## MoAsBr (R3m), at 1 GPa
PBE+D3(BJ) results
remark: without LO-TO splitting
highest optical phonon frequency at Γ: 310 cm-1

## TiVSi$_{4}$ (Amm2)
PET-OMat-S (machine-learned potential) results
remark: without LO-TO splitting
highest optical phonon frequency at Γ: 455 cm-1